{"compound": "Ia-3 Sc2O3(100) on Pm-3m Mg3NF3(100)", "method": "r2SCAN+rVV10 with HSE06 band edges", "valence-band offset (Sc2O3 minus Mg3NF3) [eV]": -1.48, "conduction-band offset (Sc2O3 minus Mg3NF3) [eV]": -1.27}
{"compound": "cubic SrZrO3(100) covered by PtGeSe(010)", "method": "r2SCAN+rVV10 with HSE06 band edges", "valence-band offset (PtGeSe minus SrZrO3) [eV]": 0.11, "conduction-band offset (PtGeSe minus SrZrO3) [eV]": -3.84}
{"compound": "AlInP2(100) [zincblende (110)] covered by AlGaAs2(112) [zincblende (110)], lattice match 4", "method": "HSE06 hybrid DFT", "remark": "not checked against measurements", "valence-band offset (AlGaAs2 minus AlInP2) [eV]": 0.39, "conduction-band offset (AlGaAs2 minus AlInP2) [eV]": -0.03}
{"compound": "I-42m Cu2CdSnTe4(101) on P42/mnm SnO2(110)", "method": "r2SCAN+rVV10 with HSE06 band edges", "valence-band offset (Cu2CdSnTe4 minus SnO2) [eV]": 2.89, "conduction-band offset (Cu2CdSnTe4 minus SnO2) [eV]": 0.55}